Task: estimate the DFT (r2SCAN) result for Sc$_4$B$_3$Bi in P$\bar{6}$m2.
Answer: formation energy -0.70 eV/atom

Task: estimate the DFT (r2SCAN) result for Y$_4$Ge (yttrium germanide) in I4$_1$/amd.
Answer: formation energy -0.32 eV/atom